Compound & Space group & Functional & Bulk modulus K [GPa] \\
\hline
Cu5AuGe5BO18 & P1 & r2SCAN+U & 75 \\